compound & space group & method & energy separation between the two highest valence bands [eV] \\
\hline
monoclinic ErPN$_{2}$ & P2$_{1}$/m, #11 & r²SCAN & 2.17 \\